Simulation summary

Formula & Case & Theory & Remark & C_Q(¹⁷O) [MHz] \\
\hline
low-density amorphous InGaZnO$_{4}$ (4.75 g/cm³) & O atom (bonded to 2 Ga and 1 Zn; 3.00 Å from the defect) at an O vacancy (charge +2; the missing O was bonded to 1 In, 1 Ga and 1 Zn; nearest metals Zn at 1.7 Å, In at 2.3 Å, Ga at 2.3 Å, Ga at 3.3 Å and Zn at 3.5 Å) & HSE06 on r2SCAN geometries & such values missed their lab check; a learned potential made the glass & 4.06 \\